Calculated properties

formula; symmetry; theory; calculated band gap [eV]
CuNi3Al4; P4/mmm; DFT-PBEsol; 0.00